Calculated properties

| compound | symmetry | system | theory | remark | result |
|---|---|---|---|---|---|
| Co1 La1 O3 | Pnma | chlorine substitutional on oxygen (site 1 of 2), with 4.17% chlorine | vdW-DF-cx | - | near-Fermi-level density of states (DOS, window half-width ≈ 0.4 eV) 0.651 states/eV per atom; near-EF spin polarization -51.26 %; total spin magnetic moment of the cell 9.725 μB; largest atomic spin magnetic moment 1.220 μB |
| Ca3 N1 | P6₃/mcm | - | SOGGA | - | near-Fermi-level density of states (DOS, window half-width ≈ 0.4 eV) 0.555 states/eV per atom |
| B2 FeSi | - | osmium substitutional on iron, with 3.12% osmium | GGA-PBEsol | doubtful | near-Fermi-level density of states (DOS, window half-width ≈ 0.4 eV) 0.466 states/eV per atom |
| Ge1 Pd4 Pt2 Si2 | P1 | - | r2SCAN+D3(BJ)+SOC | - | near-Fermi-level density of states (DOS, window half-width ≈ 0.4 eV) 0.212 states/eV per atom |
| Si2GeSn | Pmm2 | neutral Ge vacancy (next to 4 Si), 32-atom cell | LDA | - | near-Fermi-level density of states (DOS, window half-width ≈ 0.4 eV) 0.199 states/eV per atom |
| C1 Fe3 Ti1 | Pm3̄m | tungsten substitutional on titanium, 1/8 substitution | GGA-PBEsol | - | near-Fermi-level density of states (DOS, window half-width ≈ 0.4 eV) 0.623 states/eV per atom |
| Pd4Al | P213 | - | HSE | - | near-Fermi-level density of states (DOS, window half-width ≈ 0.4 eV) 0.351 states/eV per atom |
| Pt1 Si2 | Pnnm | - | HSE | - | near-Fermi-level density of states (DOS, window half-width ≈ 0.4 eV) 0.246 states/eV per atom |
| Co1 Ni2 Pd1 | P6̄m2 | zinc substitutional on palladium, 1/9 substitution | r2SCAN+rVV10 | - | near-Fermi-level density of states (DOS, window half-width ≈ 0.4 eV) 1.016 states/eV per atom; near-EF spin polarization -68.72 %; largest atomic spin magnetic moment 2.094 μB |
| Mo1 Si1 V2 | P4₂/mmc | - | r²SCAN | doubtful: the average over energy may be far from the value at the Fermi level itself, and can even change the other way | near-Fermi-level density of states (DOS, window half-width ≈ 0.4 eV) 0.743 states/eV per atom |
| Al1 Cu2 In1 Pt2 Ti2 | P4̄m2 | tungsten substitutional on titanium (14-fold site), 1/8 substitution | LDA | - | near-Fermi-level density of states (DOS, window half-width ≈ 0.4 eV) 0.422 states/eV per atom |
| Ni2 Rh7 | P3̄1m | iron substitutional on nickel, 1/6 substitution | r²SCAN | - | near-Fermi-level density of states (DOS, window half-width ≈ 0.4 eV) 1.293 states/eV per atom; near-EF spin polarization 1.84 %; total spin magnetic moment of the cell 14.05 μB; largest atomic spin magnetic moment 3.356 μB |
| Pt1 Zn7 | Fm3̄m | - | GGA-PBEsol | - | near-Fermi-level density of states (DOS, window half-width ≈ 0.4 eV) 0.242 states/eV per atom |
| Ag1 Br1 Cl1 | - | 2D sheet | GFN1-xTB (tight binding) | doubtful: it relaxed to a cell whose proportions differ from the given one's by over 8% | near-Fermi-level density of states (DOS, window half-width ≈ 0.4 eV) 0.852 states/eV per atom |
| Ni2 Sb1 Zr1 | P6₃/mmc | palladium substitutional on nickel, 1/16 substitution | r2SCAN+SOC | - | near-Fermi-level density of states (DOS, window half-width ≈ 0.4 eV) 0.589 states/eV per atom |
| Pt3 Sn4 | C2/m | - | SG4 | - | near-Fermi-level density of states (DOS, window half-width ≈ 0.4 eV) 0.329 states/eV per atom |